Calculations on HfO2 [P42/nmc] (biaxially strained by +1.5% in the (001) plane) with AM05 (remark: doubtful) yield a hole eff. mass (directional harmonic avg.) of 1.633 m0.
With mBJ, we obtain for ordered GaSe0.5S0.5 [P63mc] (under uniaxial strain of +1% in the [1-100] direction) a hole eff. mass (directional harmonic avg.) of 0.479 m0.
With TPSS, we obtain for NaLaTi2O6 [P4/mmm] (remark: doubtful) a hole eff. mass (directional harmonic avg.) of 1.225 m0.
With rev-vdW-DF2, we obtain for Sc2Ge2Te5 [P-3m1] (remark: doubtful) a hole eff. mass (directional harmonic avg.) of 0.628 m0.
With PBEsol, we obtain for BAl3As4 [Amm2] (biaxially strained by -1.5% in the (100) plane) a hole eff. mass (directional harmonic avg.) of 0.260 m0, a strain energy of 5.226 meV/atom and an average of the two in-plane principal stresses (tension taken as positive) of -2.739 GPa.
Calculations on ZnSiN2 [R-3m] with WC yield a hole eff. mass (directional harmonic avg.) of 0.672 m0.
Calculations on ordered Sc0.5Ga0.5N [Cm] (biaxially strained by -1.5% in the (001) plane) with LDA yield a hole eff. mass (directional harmonic avg.) of 0.518 m0, a strain energy of 4.857 meV/atom and an average of the two in-plane principal stresses (tension taken as positive) of -4.321 GPa.
Calculations on HfSn2GeO8 [Imm2] with PBE+U yield a hole eff. mass (directional harmonic avg.) of 1.653 m0.
With PBEsol, we obtain for Al3Ga2InN6 [P3m1] (uniaxial ε_[0001] = -3%, ε⊥ = 0) a hole eff. mass (directional harmonic avg.) of 0.820 m0, a strain energy of 12.07 meV/atom and a uniaxial stress (+ tensile, − compressive) of -10.98 GPa.
Calculations on SnTiPb2O6 [Pmm2] with r²SCAN yield a hole eff. mass (directional harmonic avg.) of 0.638 m0.
With r²SCAN, we obtain for Ge2BiSbTe5 [P1] (ordering with P1 symmetry, 56% of pairs unlike) (remark: doubtful) a hole eff. mass (directional harmonic avg.) of 0.191 m0.
Calculations on ordered In0.5Al0.5P [P3m1] with PBEsol yield a hole eff. mass (directional harmonic avg.) of 0.297 m0, a Hill-averaged shear modulus GH of 36.97 GPa, a Hill Young's modulus EH of 95.37 GPa, a c11 of 128.5 GPa and a c12 of 54.03 GPa.
With r²SCAN, we obtain for ordered Cd0.5Hg0.25Zn0.25S [P3m1] (biaxially strained by +0.8% in the (0001) plane) a hole eff. mass (directional harmonic avg.) of 0.342 m0, a strain energy of 0.770 meV/atom and an average of the two in-plane principal stresses (tension taken as positive) of 0.767 GPa.
With r²SCAN, we obtain for ordered Sn0.5Si0.5O2 [P2] a hole eff. mass (directional harmonic avg.) of 5.252 m0.
Calculations on ordered Ge1.5Si1.5N4 [Pm] (uniaxial ε_[010] = -2.25%, ε⊥ = 0) with PBEsol (remark: doubtful) yield a hole eff. mass (directional harmonic avg.) of 4.211 m0.
With PBE, we obtain for ordered MoSe0.25Te1.75 [P3m1] (+1.5% (0001) biaxial strain, out-of-plane dimension fixed) (remark: doubtful: the gap is so narrow that the bands may be inverted) a hole eff. mass (directional harmonic avg.) of 1.296 m0.
Calculations on B4SbAs2P [P-42m] with revPBE yield a hole eff. mass (directional harmonic avg.) of 0.243 m0.
With mBJ, we obtain for ordered Sn0.25Ge0.75O2 [C2/m] a hole eff. mass (directional harmonic avg.) of 1.614 m0.
With PBE+D3, we obtain for AlGaTlP3 [Imm2] a hole eff. mass (directional harmonic avg.) of 0.159 m0.
Calculations on a sheet of ordered HfS0.5Se1.5 with PBEsol yield a hole eff. mass (directional harmonic avg.) of 0.174 m0.
Calculations on SiP2O7 [P63/m] (biaxially strained by -1% in the (0001) plane) with LDA yield a hole eff. mass (directional harmonic avg.) of 1.808 m0.
With r²SCAN, we obtain for ordered Hf0.5Ti0.5O2 [Pmn21] (at 20 gigapascals) a hole eff. mass (directional harmonic avg.) of 3.247 m0.
Calculations on Sn2LaKO6 [P4/mmm] with vdW-DF (remark: doubtful) yield a hole eff. mass (directional harmonic avg.) of 2.232 m0.
With r²SCAN, we obtain for ZrSiO4 [F-43m] (remark: doubtful) a hole eff. mass (directional harmonic avg.) of 2.121 m0.